Computed values

HfWO5 in Pm, -2% biaxial strain in the (001) plane by PET-OMAD-S (machine-learned potential) -> total energy per atom referenced to zero strain 11.25 meV per atom, mean in-plane normal stress in the tension-positive convention -6.696 GPa
Fe2PtNi in Pmmm by GGA-PBEsol -> formation energy -0.12 eV/atom
Sn2Ge3S5 in C2/m by GGA-PBE -> formation energy -0.28 eV/atom
WTaCuAl5 in P4/mmm by GGA-PBEsol -> density of states N(E) averaged over approximately E_F ± 0.2 eV 0.382 states/eV per atom
MgCdTi2O6 in R3, under uniaxial strain of +2.4% in the [1-100] direction by GGA-PBE (remark: doubtful) -> electron effective mass 2.56 m₀
PrAuPb in P63/mmc, on the lattice of PrAuSn by GGA-PBE -> average distance from each atom to its closest neighbor 2.962 Å, average Pb-site bond length (3 nearest neighbors) 2.745 Å
RuFeGa2 in P4/mmm, at 6 GPa by GGA-PBE -> density of states N(E) averaged over approximately E_F ± 0.2 eV 0.973 states/eV per atom, Fermi velocity averaged over the Fermi surface 3.161 10⁵ m/s, spin polarization near E_F -55.30 %
NbW in Cmme by GGA-PBE -> lowest optical-branch frequency at the BZ center (negative for an imaginary mode) 97.17 cm⁻¹
TaSSe in P3m1 by r²SCAN+SOC -> density of states N(E) averaged over approximately E_F ± 0.2 eV 0.488 states/eV per atom, Fermi velocity averaged over the Fermi surface 5.408 10⁵ m/s
AgCuAl2 in R3m, biaxial ε_∥ = +1%, (11-20) plane by PET-MAD-S 1.6 (machine-learned potential) -> V/N 15.3 Å3/atom
Na2H2OSe in Pm, at 4 GPa by PBE+D3(BJ) -> electron effective mass 0.34 m₀
Al4AsSb3 in P-4m2 by GGA-PBE -> C13 38.62 GPa, C33 80.95 GPa, C44 38.75 GPa